rev-vdW-DF2 run on monoclinic ZrSn₂S₆ (zirconium tin sulfide) (C2/m, #12), 2D form, number of layers: 1 finished: electron effective mass m* = 0.65 m_e
PET-OMat-S (machine-learned potential) run on tetragonal Rh₂NiPtPb₈ intermetallic (P422, #89) finished: mean atomic volume = 23.2 Å^3/atom
PBE run on hexagonal SiSn (0001) (P6̄m2, #187), slab thickness 21.1 Å, H-passivated (remark: doubtful: the gap is so narrow that the bands may be crossed or inverted) finished: computed direct band gap = 0.139 eV
LDA run on cubic Na₂PtH₆ (sodium platinum hydride) (Fm3̄m, #225), (110)-oriented surface, t_film = 5.1 Å (remark: doubtful: it includes the strain energy of another functional's geometry) finished: surface energy γ = 0.32 J/m^2
PBE0 run on monoclinic Ga₃AsPN (P2₁, #4) finished: computed energy gap = 2.89 eV
MACE-MPA-0 (machine-learned potential) run on rhombohedral InAlPAs (R3m, #160), neutral native As interstitial (Asᵢ), 28-atom simulation cell, with respect to the elemental phases finished: formation enthalpy = 2.31 eV
r2SCAN+D3(BJ) run on InGa3Se4 (P21/m) finished: electron effective mass m* = 0.14 m_e
PBEsol run on hexagonal In₇Bi intermetallic (P6̄m2, #187), substitutional Pb impurity at the In site (PbIn) (site 3 of 3), 14.3% Pb substitution finished: unit-cell parameter a = 6.714 angstrom, c = 5.544 angstrom, average nearest-neighbor distance at the 12-coordinate dopant site = 3.375 angstrom, change in average atomic volume = 1.980 %